Calculated properties

compound	space group	system	theory	remark	result
ferroelectric orthorhombic HfO$_{2}$	-	yttrium-titanium pair (Y$_{\mathrm{Hf}}$–Ti$_{\mathrm{Hf}}$), charge 0, spin 1/2, about C1 symmetry, nucleus: O with 2 Hf at 2.13 to 2.25 Å, 1 Ti at 2.15 Å and 1 O at 2.25 Å, with the most spin	r²SCAN on HSE06 geometries	a lower, rearranged state exists; the electron may be partly the host's own; in a test radical the isotropic part was over 25% off the all-electron value	¹⁷O isotropic hyperfine coupling constant -87.9 MHz; A$_{dip}$(¹⁷O) (A∥ = A$_{iso}$ + 2A_dip) -87.2 MHz
alpha-Al$_{2}$O$_{3}$	-	mercury at the aluminum position, charge 0, spin 1/2, about C1 symmetry, nucleus: O with 3 Al at 1.83 to 1.96 Å and 1 Hg at 2.28 Å, 2.69 Å from the atom with the most spin	HSE06 hybrid DFT	-	¹⁷O isotropic hyperfine coupling constant -13.6 MHz; A$_{dip}$(¹⁷O) (A∥ = A$_{iso}$ + 2A_dip) -14.5 MHz; ¹⁷O quadrupole coupling constant 1.90 MHz; asymmetry of the EFG tensor 0.71; integrated spin magnetization in the atom's Voronoi volume 0.081 electrons; net s-electron spin within the atom's projector augmented-wave sphere 0.002 electrons
monoclinic ZrO$_{2}$	P2$_{1}$/c	chromium at the zirconium position, charge 0, spin 1, about C1 symmetry, nucleus: O with 1 Cr at 1.80 Å and 2 Zr at 2.15 to 2.20 Å, 1.8 Å from the atom with the most spin	PBEsol on HSE06 geometries	-	¹⁷O isotropic hyperfine coupling constant 3.93 MHz; A$_{dip}$(¹⁷O) (A∥ = A$_{iso}$ + 2A_dip) -5.59 MHz; ¹⁷O quadrupole coupling constant -2.57 MHz; integrated spin magnetization in the atom's Voronoi volume -0.002 electrons